Simulation summary

transition-state theory on r2SCAN+rVV10 predicts that a single Ir adatom at an A-type step on Ir(111) with 50% Si in the edge row, at every other site (remark: this method missed its lab check on barriers; the added element's arrangement is assumed; the prefactor is assumed, and may be tenfold off; only a scale, as the barrier is under 3 kT) has a kex,down per path (T = 25 °C) of 3.6e+11 s⁻¹, a kex,down per path (T = 100 °C) of 5.6e+11 s⁻¹, a kex,down per path (T = 250 °C) of 9.1e+11 s⁻¹ and a kex,down per path (T = 400 °C) of 1.2e+12 s⁻¹.
transition-state theory on RPBE with r2SCAN+rVV10's prefactor predicts that one adsorbed Cu atom at a B-type step (triangular microfacet) of Cu(111) with an alternating Cu–Ag step edge (remark: the same calculation in r2SCAN+rVV10 missed its lab check on barriers; the adatom is metastable, as it's lower once it enters or rearranges the surface; the added element's arrangement is assumed; the prefactor is assumed, and may be tenfold off) has a kex,down per path (T = 25 °C) of 1.6e+10 s⁻¹ and a kex,down per path (T = 100 °C) of 4.3e+10 s⁻¹.
transition-state theory on PBEsol gives a single Rh adatom at an A-type step on Rh(111) with 50% W in the edge row, at every other site (remark: the same calculation in r2SCAN+rVV10 missed its lab check on barriers; the added element's arrangement is assumed; the prefactor is assumed, and may be tenfold off) a kex,down per path (T = 25 °C) of 93000 s⁻¹, a kex,down per path (T = 100 °C) of 2.8e+06 s⁻¹, a kex,down per path (T = 250 °C) of 1.4e+08 s⁻¹ and a kex,down per path (T = 400 °C) of 1.2e+09 s⁻¹.
transition-state theory on r2SCAN+rVV10 with PBEsol's prefactor gives a single Mo adatom at an A step (with a square microfacet) of Ru(0001) (remark: this method missed its lab check on barriers; the slab's magnetism may be an artefact; the prefactor is assumed, and may be tenfold off) a kex,down per path (T = 25 °C) of 3.2e+06 s⁻¹, a kex,down per path (T = 100 °C) of 5.1e+07 s⁻¹, a kex,down per path (T = 250 °C) of 1.2e+09 s⁻¹ and a kex,down per path (T = 400 °C) of 6.8e+09 s⁻¹.